formula; space group; case; method; result
CeCr2CSi2; P4/mmm, No. 123; neutral vacancy on the cerium sublattice, 24-site supercell; AM05; density of states within about 0.4 eV of the Fermi energy 0.996 states/eV per atom
Co7Ge2Si2; P-6m2; -; OFR2; "density of states within about 0.4 eV of the Fermi energy 0.971 states/eV per atom; spin polarisation near the Fermi level -38.32 %; maximum spin magnetic moment on a single atom 1.453 Bohr magnetons"